| crystal | symmetry | system | method | remark | result |
|---|---|---|---|---|---|
| orthorhombic HfO2(100)/amorphous SiO2 stack | - | Hf atom (bonded to 7 O at 2.02 to 2.34 Å; 4.0 Å into the orthorhombic HfO2 from the interface) in a stack | HSE06 ΔSCF | atoms' shifts narrowly missed their lab check; one small model of the interface; the frozen core made Hf's shifts 21% too large in test molecules | core-level Hf 4f binding-energy shift (relative to the mean line inside the orthorhombic HfO2) -0.07 eV |
| (010)-oriented monoclinic HfO2 between two (001)-oriented TiN electrodes with O added at an areal density of 3.7 nm⁻² | - | Hf atom (bonded to 5 O at 1.99 to 2.19 Å and 1 F at 2.02 Å; bonded to the added F; 3.6 Å into the monoclinic HfO2(010) from the electrode's outer plane) at interstitial F (2.6 Å into the monoclinic HfO2(010) from the electrode's outer plane) in a stack | r2SCAN ΔSCF | atoms' shifts narrowly missed their lab check; one small model of the interface; includes a wider rearrangement of the stack; the frozen core made Hf's shifts 21% too large in test molecules | core-level Hf 4f binding-energy shift (relative to the same atom without the defect) -0.13 eV |
| baddeleyite-type HfO2 | - | aluminum–hydrogen defect pair (Al(Hf)–H(i)), charge -2, atom: Hf with 7 O at 2.07 to 2.32 Å and 1 H at 2.12 Å, 2.1 Å from the defect | r2SCAN ΔSCF | such values missed their lab check, which had only other elements; the frozen core may make Hf's shifts 10 to 20% too large | core-level Hf 4f binding-energy shift (relative to the perfect crystal) -0.69 eV; initial-state part of the Hf 4f shift (relative to the perfect crystal) -0.55 eV; final-state (screening) part of the Hf 4f shift (relative to the perfect crystal) -0.14 eV |
| HfZrO4 (hafnium zirconium oxide) | Pc, No. 7 | nitrogen on the oxygen site (N(O)), polar orthorhombic phase, Hf and Zr in alternate (001) planes, charge -1, on the O site with 2 Hf at 2.12 to 2.24 Å and 2 Zr at 2.15 to 2.26 Å, atom: Hf with 6 O at 2.05 to 2.25 Å and 1 N at 2.09 Å, 2.1 Å from the defect | r2SCAN ΔSCF | such values missed their lab check, which had only other elements; the frozen core may make Hf's shifts 10 to 20% too large | core-level Hf 4f binding-energy shift (relative to the perfect crystal) -0.55 eV; initial-state part of the Hf 4f shift (relative to the perfect crystal) -0.45 eV; final-state (screening) part of the Hf 4f shift (relative to the perfect crystal) -0.10 eV |
| orthorhombic Hf0.5Zr0.5O2(100) on amorphous SiO2 | - | Hf atom (bonded to 7 O at 2.09 to 2.21 Å and 1 H at 2.46 Å; bonded to the added H; 4.0 Å into the orthorhombic Hf0.5Zr0.5O2 from the interface) at interstitial H (charge -1; 3.4 Å into the orthorhombic Hf0.5Zr0.5O2 from the interface) in a stack | HSE06 ΔSCF | atoms' shifts narrowly missed their lab check; one small model of the interface; the alloy is an ordered stand-in; the frozen core made Hf's shifts 21% too large in test molecules | core-level Hf 4f binding-energy shift (relative to the mean line inside the orthorhombic Hf0.5Zr0.5O2 without the defect) -0.26 eV |
| a-HfO2/a-Al2O3 stack | - | Hf atom (bonded to 6 O at 2.04 to 2.24 Å; 2.3 Å from the defect's centre; 3.7 Å into the amorphous HfO2 from the interface) at an O vacancy (charge +1; spin moment 1 μB; 4.1 Å into the amorphous HfO2 from the interface) in a stack | r2SCAN ΔSCF on HSE06 geometries | atoms' shifts narrowly missed their lab check; one small model of the interface; the mean of any spin-split line; includes a wider rearrangement of the stack; includes a move of the unpaired electrons, which photoemission may not show; the frozen core made Hf's shifts 21% too large in test molecules | core-level Hf 4f binding-energy shift (relative to the mean line inside the amorphous HfO2 without the defect) -0.60 eV |
| HfO2/SiO2 on Si(001) (model 2) | - | Hf atom (bonded to 5 O at 1.92 to 2.19 Å; 0.5 Å into the amorphous SiO2 from the SiO2/HfO2 interface nearest the channel's upper face) in a stack | HSE06 ΔSCF | atoms' shifts narrowly missed their lab check; one small model of the interface; a final state kept from drawing electrons into an empty level; the frozen core made Hf's shifts 21% too large in test molecules; includes this model's interface dipole | core-level Hf 4f binding-energy shift (relative to the mean line inside the amorphous HfO2) 0.85 eV |
| a-La2O3/a-HfO2 stack | - | Hf atom (bonded to 7 O at 2.03 to 2.25 Å; 2.1 Å into the amorphous HfO2 from the interface) in a stack | PBEsol ΔSCF on HSE06 geometries | atoms' shifts narrowly missed their lab check; one small model of the interface; the frozen core made Hf's shifts 21% too large in test molecules | core-level Hf 4f binding-energy shift (relative to the mean line inside the amorphous HfO2) 0.21 eV; initial-state part of the Hf 4f shift (relative to the mean line inside the amorphous HfO2) 0.26 eV; final-state (screening) part of the Hf 4f shift (relative to the mean line inside the amorphous HfO2) -0.05 eV |
| amorphous HfO2 on amorphous InGaZn4O7 | - | Hf atom (bonded to 6 O at 1.96 to 2.16 Å; 6.0 Å into the amorphous HfO2 from the interface) in a stack | HSE06 ΔSCF | atoms' shifts narrowly missed their lab check; one small model of the interface; the frozen core made Hf's shifts 21% too large in test molecules | core-level Hf 4f binding-energy shift (relative to the mean line inside the amorphous HfO2) -0.67 eV |
| a-HfO2/a-InGaZnO4 stack | - | Hf atom (bonded to 7 O at 2.08 to 2.30 Å; 0.1 Å into the amorphous HfO2 from the interface) in a stack | PBEsol ΔSCF on HSE06 geometries | atoms' shifts narrowly missed their lab check; one small model of the interface; the frozen core made Hf's shifts 21% too large in test molecules | core-level Hf 4f binding-energy shift (relative to the mean line inside the amorphous HfO2) -0.02 eV; initial-state part of the Hf 4f shift (relative to the mean line inside the amorphous HfO2) -0.02 eV; final-state (screening) part of the Hf 4f shift (relative to the mean line inside the amorphous HfO2) 0.00 eV |
| monoclinic HfO2(010) between Pt(111) electrodes | - | Hf atom (bonded to 6 O at 1.99 to 2.28 Å; 3.2 Å into the monoclinic HfO2(010) from the electrode's outer plane) in a stack | r2SCAN ΔSCF | atoms' shifts narrowly missed their lab check; one small model of the interface; the shift's zero is unsure by a few tenths of an eV; the frozen core made Hf's shifts 21% too large in test molecules | core-level Hf 4f binding-energy shift (relative to the mean line 3 to 5.5 Å from the metal in the monoclinic HfO2(010)) -0.82 eV |
| a-HfO2/a-In3GaZn2O8 stack | - | Hf atom (bonded to 6 O at 1.97 to 2.24 Å; 2.5 Å from the defect's centre; 0.6 Å into the amorphous HfO2 from the interface) at an O vacancy (charge +2; 1.6 Å into the amorphous In3GaZn2O8 from the interface) in a stack | HSE06 ΔSCF | atoms' shifts narrowly missed their lab check; one small model of the interface; includes a wider rearrangement of the stack; the frozen core made Hf's shifts 21% too large in test molecules | core-level Hf 4f binding-energy shift (relative to the mean line inside the amorphous HfO2 without the defect) 0.66 eV |
| a-HfO2/a-InGa3Zn2O8 stack | - | Hf atom (bonded to 7 O at 2.06 to 2.30 Å; 5.7 Å into the amorphous HfO2 from the interface) in a stack | r2SCAN ΔSCF on HSE06 geometries | atoms' shifts narrowly missed their lab check; one small model of the interface; the frozen core made Hf's shifts 21% too large in test molecules | core-level Hf 4f binding-energy shift (relative to the mean line inside the amorphous HfO2) 0.15 eV |
| alpha-quartz SiO2 | P3221 | Hf on Si's site next to P on Si's site, charge +1, atom: Hf with 4 O at 1.90 to 2.00 Å, part of the defect | PBEsol ΔSCF on r2SCAN geometries | such values missed their lab check, which had only other elements; the frozen core may make Hf's shifts 10 to 20% too large | core-level Hf 4f binding-energy shift (relative to Hf on Si's site at charge 0) 1.22 eV |